{"compound": "HfMo₆S₈", "space_group": "P1, No. 1", "method": "HSE06", "calculated minimum direct band gap [eV]": 1.37, "calculated SOC-corrected band gap [eV]": 1.16}